We ran DFT-r2SCAN on monoclinic LiGe$_2$P$_3$ (Cc) and found that its effective mass of electrons is 0.25 mₑ. When monoclinic MgGe$_2$Sn$_2$O$_5$ (Cm) is calculated with DFT-HSE06 (remark: doubtful: the cell's symmetry or starting geometry may have kept it from a lower structure), the effective mass of electrons is 0.49 mₑ. We ran DFT-r2SCAN on triclinic BaSrGa$_4$O$_8$ (P1) and found that its effective mass of electrons is 0.37 mₑ. When Ba2SrTi3O9 (Cm) (+1.5% shear strain between [001] and [100]) is calculated with optB88-vdW, the effective mass of electrons is 0.76 mₑ. When triclinic BiNbO$_4$ (+1% isotropic strain within the (010) plane) is calculated with DFT-PBEsol, the effective mass of electrons is 1.02 mₑ. When trigonal RbMgCrCl$_6$ (P312) is calculated with DFT-r2SCAN (remark: doubtful: two programs disagree under PBEsol), the effective mass of electrons is 7.81 mₑ. When YSc6InN8 (C2/m) (+1% biaxial strain in the (001) plane) is calculated with DFT-PBEsol, the effective mass of electrons is 0.25 mₑ. We ran r2SCAN+rVV10 on C4H6N6Se3 (C2/c) (remark: doubtful) and found that its effective mass of electrons is 5.87 mₑ. We ran DFT-r2SCAN on LiMgFeO3 (Imm2) (+1.5% uniaxial strain along [001], other dimensions held) and found that its effective mass of electrons is 3.42 mₑ. We ran DFT-r2SCAN on monoclinic PbCd$_2$S$_3$ (C2/c) and found that its effective mass of electrons is 0.26 mₑ. When triclinic C$_{14}$H$_{14}$Cl$_2$HgN$_2$O (P$\bar{1}$) is calculated with DFT-r2SCAN (remark: doubtful), the effective mass of electrons is 3.69 mₑ. When hexachlorobenzene (C$_6$Cl$_6$) is calculated with HSE06+D3 (remark: doubtful), the effective mass of electrons is 3.74 mₑ.